An O atom (bonded to 3 In and 1 Zn; 3.22 Å from the defect) at an O vacancy with one H 2.3 Å away (charge -1; as H on metal; the missing O was bonded to 1 In and 3 Zn; the metals nearest to the vacant site are In at 1.5 Å, Zn at 1.7 Å, Zn at 1.9 Å, Zn at 2.4 Å and Zn at 3.4 Å) in amorphous In-Zn mixed oxide with a molar In-to-Zn ratio of 1:1 was studied in HSE06 on r2SCAN geometries (remark: such values missed their lab check; a learned potential made the glass; it may ionize in a larger cell; metals trap two of the electrons, and in HSE06 such forms are almost never as stable as charge +1), where its NQCC C_Q for ¹⁷O equals 2.98 MHz.
An O atom (bonded to 1 In, 1 Ga and 2 Zn; 2.93 Å from the defect) at an O vacancy holding one H (charge -1; as H on metal; the missing O was bonded to 1 In, 1 Ga and 2 Zn; nearest metals Ga at 1.9 Å, Zn at 2.1 Å, In at 2.4 Å, Zn at 2.6 Å and In at 3.3 Å) in amorphous In-Ga-Zn-O (In:Ga:Zn = 1:1:4) was studied in HSE06 on r2SCAN geometries (remark: such values missed their lab check; a learned potential made the glass; it may ionize in a larger cell; metals trap two of the electrons, and in HSE06 such forms are almost never as stable as charge +1), where its NQCC C_Q for ¹⁷O equals -2.55 MHz.
Within HSE06 on r2SCAN geometries, an O atom (bonded to 2 Ga and 1 Zn; 3.67 Å from the defect) at an O vacancy (charge +2; the missing O was bonded to 2 Ga and 1 Zn; nearest metals Zn at 2.2 Å, Ga at 2.9 Å, Ga at 3.4 Å, Ga at 3.4 Å and Zn at 3.4 Å) in amorphous Ga-Zn mixed oxide with a molar Ga-to-Zn ratio of 2:1 (remark: such values missed their lab check; a learned potential made the glass; includes a lasting rearrangement of the glass) is found to have a NQCC C_Q for ¹⁷O of 5.44 MHz.
An O atom (bonded to 4 In; 2.74 Å from the defect) at an O vacancy holding two H (charge +2; as one H on metal and a hydroxyl; the missing O was bonded to 2 In and 1 Zn; nearest metals Zn at 1.8 Å, In at 2.2 Å, In at 2.5 Å, In at 3.4 Å and In at 3.4 Å) in amorphous In-Zn oxide (In:Zn = 5:1) was studied in DFT-r2SCAN (remark: such values missed their lab check; a learned potential made the glass), where its NQCC C_Q for ¹⁷O equals 3.50 MHz and its EFG tensor asymmetry equals 0.72.
Within LAK on r2SCAN geometries, an O atom (bonded to 2 Ga and 1 Zn; 2.74 Å from the defect) at interstitial H (charge -1; as a hydroxyl; nearest metals Ga at 2.5 Å, Ga at 2.5 Å, Ga at 2.5 Å, Zn at 2.6 Å and Ga at 3.2 Å) in amorphous Ga-Zn oxide (Ga:Zn = 5:1) (remark: such values missed their lab check; a learned potential made the glass; metals trap two of the electrons) is found to have a NQCC C_Q for ¹⁷O of 5.15 MHz.
An O atom (bonded to 2 In and 1 Ga at 1.81 to 2.17 Å) in amorphous In-Ga oxide (In:Ga = 2:1) (defect-free, quenched sample 6) was studied in LAK on r2SCAN geometries (remark: such values missed their lab check; a learned potential made the glass), where its NQCC C_Q for ¹⁷O equals 5.58 MHz.
An O atom (bonded to 3 Ga at 1.82 to 1.94 Å) in amorphous In-Ga mixed oxide with a molar In-to-Ga ratio of 1:5 (melt-quench model no. 4, without defects) was studied in LAK on r2SCAN geometries (remark: such values missed their lab check; a learned potential made the glass), where its NQCC C_Q for ¹⁷O equals 3.97 MHz.
Within r2SCAN with semicore states, an O atom (bonded to 3 In and 1 Zn at 2.00 to 2.28 Å) in amorphous In-Zn mixed oxide with a molar In-to-Zn ratio of 2:1 (melt-quench model no. 6, without defects) (remark: such values missed their lab check; a learned potential made the glass) is found to have a NQCC C_Q for ¹⁷O of 2.31 MHz.
Within LAK on r2SCAN geometries, an O atom (bonded to 3 In and 1 Ga at 1.88 to 2.29 Å) in amorphous In-Ga-Zn-O (In:Ga:Zn = 2:1:3) (melt-quench model no. 5, without defects) (remark: such values missed their lab check; a learned potential made the glass; the sign means little, as η is near 1) is found to have a NQCC C_Q for ¹⁷O of -3.31 MHz.
Within DFT-r2SCAN, an O atom (bonded to 2 In and 2 Zn; 3.65 Å from the defect) at interstitial H (charge -1; as a hydroxyl; nearest metals Zn at 2.4 Å, Zn at 2.5 Å, In at 2.9 Å, Zn at 3.0 Å and In at 3.1 Å) in amorphous In-Zn oxide (In:Zn = 1:2) (remark: such values missed their lab check; a learned potential made the glass; it may ionize in a larger cell; metals trap two of the electrons, and in HSE06 such forms are almost never as stable as charge +1; includes a lasting rearrangement of the glass) is found to have a NQCC C_Q for ¹⁷O of -4.10 MHz and an EFG tensor asymmetry of 0.60.
Within HSE06 on r2SCAN geometries, an O atom (bonded to 4 Zn; 3.65 Å from the defect) at an O vacancy holding one H (charge +1; as H on metal; the missing O was bonded to 1 In and 3 Zn; nearest metals In at 1.8 Å, Zn at 2.1 Å, Zn at 2.2 Å, Zn at 2.2 Å and In at 3.3 Å) in amorphous In-Zn oxide (In:Zn = 1:3) (remark: such values missed their lab check; a learned potential made the glass) is found to have a NQCC C_Q for ¹⁷O of 1.59 MHz.
An O atom (bonded to 2 In, 1 Ga and 1 Zn; 2.86 Å from the defect) at an O vacancy holding two H (charge 0; as two H on metals; the missing O was bonded to 1 In and 2 Ga; nearest metals Ga at 2.0 Å, Ga at 2.2 Å, In at 2.7 Å, In at 3.4 Å and In at 3.6 Å) in amorphous In-Ga-Zn-O (In:Ga:Zn = 3:1:1) was studied in HSE06 on r2SCAN geometries (remark: such values missed their lab check; a learned potential made the glass), where its NQCC C_Q for ¹⁷O equals -2.37 MHz.
Within r2SCAN with semicore states, an O atom (bonded to 1 Ga and 2 Zn at 1.84 to 2.01 Å) in amorphous Ga-Zn mixed oxide with a molar Ga-to-Zn ratio of 1:1 (melt-quench model no. 6, without defects) (remark: such values missed their lab check; a learned potential made the glass) is found to have a NQCC C_Q for ¹⁷O of 2.51 MHz.
Within LAK on r2SCAN geometries, an O atom (bonded to 3 In and 1 Ga; 3.40 Å from the defect) at interstitial H (charge -1; as H on metal; nearest metals In at 1.8 Å, In at 1.9 Å, Ga at 2.8 Å, In at 3.1 Å and In at 3.4 Å) in amorphous In-Ga mixed oxide with a molar In-to-Ga ratio of 3:1 (remark: such values missed their lab check; a learned potential made the glass; usually not the lowest form at this charge) is found to have a NQCC C_Q for ¹⁷O of -2.25 MHz.
Within LAK on r2SCAN geometries, an O atom (bonded to 1 In, 1 Ga and 2 Zn; 3.71 Å from the defect) at interstitial H (charge -1; as a hydroxyl; nearest metals Ga at 2.2 Å, Zn at 2.3 Å, In at 2.4 Å, In at 3.0 Å and In at 3.0 Å) in amorphous In-Ga-Zn-O (In:Ga:Zn = 2:1:1) (remark: such values missed their lab check; a learned potential made the glass; it may ionize in a larger cell; metals trap two of the electrons, and in HSE06 such forms are almost never as stable as charge +1) is found to have a NQCC C_Q for ¹⁷O of 2.97 MHz.
An O atom (bonded to 3 Ga; 2.38 Å from the defect) at an O vacancy with one H 2.1 Å away (charge -1; as H on metal; the missing O was bonded to 3 Ga; the metals nearest to the vacant site are Ga at 1.4 Å, Ga at 1.6 Å, Ga at 2.2 Å, Ga at 3.2 Å and Ga at 3.6 Å) in Ga₂O₃ in the amorphous phase was studied in HSE06 on r2SCAN geometries (remark: such values missed their lab check; a learned potential made the glass; metals trap two of the electrons), where its NQCC C_Q for ¹⁷O equals 4.88 MHz.
Within DFT-r2SCAN, an O atom (bonded to 1 In, 1 Ga and 1 Zn; 3.52 Å from the defect) at an O vacancy with one H 2.3 Å away (charge -1; as H on metal; the missing O was bonded to 2 In and 1 Ga; the metals nearest to the vacant site are Ga at 1.4 Å, In at 1.8 Å, In at 2.2 Å, Ga at 3.3 Å and Zn at 3.5 Å) in a-InGaZnO₄ model prepared by cooling at 3 K/ps (remark: such values missed their lab check; a learned potential made the glass; metals trap two of the electrons, and in HSE06 such forms are almost never as stable as charge +1) is found to have a NQCC C_Q for ¹⁷O of 3.79 MHz and an EFG tensor asymmetry of 0.66.
Within DFT-r2SCAN, an O atom (bonded to 2 Ga and 1 Zn; 4.00 Å from the defect) at interstitial H (charge -1; as H on metal; nearest metals Zn at 1.6 Å, Ga at 1.7 Å, Ga at 3.1 Å, Zn at 3.2 Å and Zn at 3.4 Å) in amorphous Ga-Zn mixed oxide with a molar Ga-to-Zn ratio of 1:5 (remark: such values missed their lab check; a learned potential made the glass; usually not the lowest form at this charge) is found to have a NQCC C_Q for ¹⁷O of 5.43 MHz and an EFG tensor asymmetry of 0.81.
An O atom (bonded to 2 In and 2 Ga; 3.99 Å from the defect) at an O vacancy holding one H (charge -1; as H on metal; the missing O was bonded to 2 In and 2 Ga; nearest metals Ga at 1.7 Å, Ga at 1.9 Å, In at 2.9 Å, In at 3.4 Å and In at 3.4 Å) in amorphous In-Ga-Zn oxide (In:Ga:Zn = 3:2:1) was studied in LAK on r2SCAN geometries (remark: such values missed their lab check; a learned potential made the glass; it may ionize in a larger cell; metals trap two of the electrons, and in HSE06 such forms are almost never as stable as charge +1; includes a lasting rearrangement of the glass), where its NQCC C_Q for ¹⁷O equals -3.28 MHz.
An O atom (bonded to 1 In and 3 Zn; 2.81 Å from the defect) at an O vacancy holding one H (charge -1; as H on metal; the missing O was bonded to 3 In and 1 Zn; nearest metals In at 2.0 Å, In at 2.0 Å, Zn at 2.3 Å, In at 2.5 Å and In at 3.7 Å) in amorphous In-Ga-Zn-O (In:Ga:Zn = 5:1:3) was studied in DFT-r2SCAN (remark: such values missed their lab check; a learned potential made the glass; it may ionize in a larger cell; metals trap two of the electrons, and in HSE06 such forms are almost never as stable as charge +1), where its NQCC C_Q for ¹⁷O equals 2.66 MHz and its EFG tensor asymmetry equals 0.35.
Within LAK on r2SCAN geometries, an O atom (bonded to 1 In and 2 Ga at 1.91 to 2.11 Å) in amorphous In-Ga-Zn-O (In:Ga:Zn = 2:3:1) (melt-quench model no. 8, without defects) (remark: such values missed their lab check; a learned potential made the glass) is found to have a NQCC C_Q for ¹⁷O of 4.69 MHz.
An O atom (bonded to 2 Ga and 2 Zn; 3.10 Å from the defect) at interstitial H (charge -1; as H on metal; nearest metals Zn at 1.6 Å, Zn at 2.0 Å, Zn at 2.4 Å, Ga at 2.5 Å and Ga at 2.9 Å) in amorphous Ga-Zn oxide (Ga:Zn = 1:2) was studied in DFT-r2SCAN (remark: such values missed their lab check; a learned potential made the glass; usually not the lowest form at this charge; includes a lasting rearrangement of the glass), where its NQCC C_Q for ¹⁷O equals -3.09 MHz and its EFG tensor asymmetry equals 0.86.
An O atom (bonded to 1 In, 1 Ga and 2 Zn at 1.94 to 2.20 Å) in amorphous In-Ga-Zn-O (In:Ga:Zn = 1:3:6) (melt-quench model no. 7, without defects) was studied in r2SCAN with semicore states (remark: such values missed their lab check; a learned potential made the glass), where its NQCC C_Q for ¹⁷O equals 2.53 MHz.
Within r2SCAN with semicore states, an O atom (bonded to 2 Ga and 1 Zn at 1.84 to 2.03 Å) in amorphous In-Ga-Zn-O (In:Ga:Zn = 1:1:2) (melt-quench model no. 8, without defects) (remark: such values missed their lab check; a learned potential made the glass) is found to have a NQCC C_Q for ¹⁷O of 3.91 MHz.